Computed values

| formula | space group | case | functional | remark | result |
|---|---|---|---|---|---|
| Ag$_{3}$Al$_{2}$GaS$_{6}$ | P31m, No. 157 | - | WC | doubtful: it includes the strain energy of another functional's geometry | formation energy referenced to the P3m1 phases of AgAlS$_{2}$ and AgGaS$_{2}$ 1.238 meV/atom |
| (110)-oriented InAu$_{2}$Sb surface | P4/mmm, No. 123 | t$_{film}$ = 8.4 Å | r²SCAN+SOC | doubtful | work function Φ 4.30 eV |
| 2H-ScCuO$_{2}$ | - | Ce$_{\mathrm{Sc}}$, 1 in every 8 substituted | GGA-PBEsol | - | cell spin magnetic moment 0.989 μ_B; largest local magnetic moment (spin contribution) 0.683 μ_B |
| SrCoNiP2 | I-4m2 | (100) surface, 3.8 Å film | GGA-PBEsol | - | work function Φ 4.71 eV |
| In3Ga3P2As4 | P3m1 | neutral In vacancy (next to 1 As and 3 P), 48-atom cell | DFT-LDA | doubtful | cell spin magnetic moment 0.924 μ_B |
| AgCu$_{2}$Cl$_{4}$ | P$\bar{4}$2m, No. 111 | Cd$_{\mathrm{Cu}}$, 1 in every 8 substituted | HSE | doubtful | cell spin magnetic moment 3 μ_B |
| NbCo4Au | F-43m | neutral Nb-on-Au antisite, 24-atom cell | GGA-PBEsol | - | density of states within about 0.4 eV of the Fermi energy 1.382 states/eV per atom; spin polarization near the Fermi level -34.38 %; cell spin magnetic moment 8.011 μ_B; largest local magnetic moment (spin contribution) 0.619 μ_B |
| (11$\bar{2}$0)-oriented MgPb$_{2}$S$_{2}$Se surface | P$\bar{3}$m1, No. 164 | t$_{film}$ = 8.1 Å | HSE | - | calculated direct band gap 2.464 eV |
| ordered InTe$_{0.25}$Se$_{0.375}$S$_{0.375}$ | - | 2D sheet | r²SCAN+rVV10 | doubtful | ionisation energy 5.70 eV |
| (100)-oriented Ti$_{4}$Co surface | I4/m, No. 87 | t$_{film}$ = 3.5 Å | MACE-MPA-0 (machine-learned potential) | - | surface formation energy 2.01 J m-2 |
| GeBi$_{2}$Te$_{4}$ | R$\bar{3}$m, No. 166 | P$_{\mathrm{Te}}$ (3-fold site), 1 in every 16 substituted | HSE | doubtful: it includes the strain energy of another functional's geometry | energy of substitution 1.47 eV |
| Mg8Au3Sn2 | Cmmm | (010) surface, 13.7 Å film | TM | - | density of states within about 0.2 eV of the Fermi energy 0.498 states/eV per atom |